First-principles data

Compound, Space group, System, Functional, Remark, Result, observed
orthorhombic RuWO5, "Amm2, orthorhombic", with +0.75% equibiaxial strain parallel to (100) in the ordered crystal's frame, GGA-PBEsol, "doubtful: the average over energy may be far from the value at the Fermi level itself, and can even change the other way", density of states within about 0.4 eV of the Fermi level 0.254 states/eV per atom, -
beta-Si3N4, P63/m, "(0001) surface, 7.3 Å film", GGA-PBE, -, electron affinity 4.03 eV, Si3N4 (amorphous): electron affinity 2 eV
hexagonal CsNiCl3, "P6_3/mmc, hexagonal", "substitutional Cu impurity at the Ni site, Cu doping level: 16.7%", r²SCAN, -, net spin moment of the cell 11 μB; largest spin moment on one atom 1.578 μB, -
orthorhombic NbWO4, "Cmmm, orthorhombic", "(010) surface plane, film 14.1 angstroms in thickness", GGA-PBEsol, -, mean distance to the nearest neighbour 1.963 Å; distance between the film's outermost nuclei 13.74 Å; shortest distance between two atoms 1.869 Å, -
HfTi2V2N5, Immm, "(001) surface, 15.0 Å film", GGA-PBEsol, -, surface energy 2.83 J/m², -
orthorhombic AgAl3, "Cmmm, orthorhombic", "neutral Al-on-Ag antisite, 32-atom host supercell, Ag-rich regime", GGA-PBEsol, -, formation energy 0.16 eV, -
trigonal Te, P3221, "(0001) surface, 11.9 Å film", PET-OMat-S (machine-learned potential), -, surface energy 0.33 J/m², -
tetragonal HfTiNbN3, "I4mm, tetragonal", "(110) surface plane, film 8.7 angstroms in thickness", GGA-PBEsol, -, work function 2.73 eV, -
orthorhombic TiMo, "Cmmm, orthorhombic", "(100) surface plane, film 4.7 angstroms in thickness", EAM (force field), -, surface energy 2.03 J/m², -
BeZnGe2As2P2, C2, -, GGA-PBEsol, -, bulk modulus 80 GPa, -
α-LiBO2, -, "neutral O vacancy (4-fold site), 32 atoms per supercell", GGA-PBEsol, -, mean outward shift of the defect site's first shell of neighbours -0.122 Å; largest shift of a host atom 0.126 Å, -
cubic PtInAl, "F-43m, cubic", "neutral Al-on-Pt antisite, pure-element reservoirs, 24-atom supercell", revTPSS, doubtful: it includes the strain energy of another functional's geometry, formation energy 1.95 eV, -
NbW3S4Se4, Cm, "sheet, 2 layers", DFT-LDA, -, density of states within about 0.2 eV of the Fermi level 0.354 states/eV per atom, -
monoclinic NbTi3Si2Ge2, "Pm, monoclinic", -, GGA-PBE, -, density of states within about 0.4 eV of the Fermi level 0.596 states/eV per atom, -
MoPt2Si3, Pmc21, "neutral Mo vacancy, 24-atom cell", r²SCAN, -, density of states within about 0.4 eV of the Fermi level 0.230 states/eV per atom, -
tetragonal TiNbC2, "P4/mmm, tetragonal", -, PET-MAD-S 1.6 (machine-learned potential), -, volume 10.8 Å³ per atom, -